Computed values

- LuS (P6₃/mmc), (101̄0) surface, t_film = 18.8 Å: DFT (r2SCAN) (remark: doubtful) N(EF) 0.546 states/eV per atom
- MgTiAgTl, film, in (110) orientation,, thickness t ≈ 10 Å: optB88-vdW (remark: doubtful) N(EF) 0.798 states/eV per atom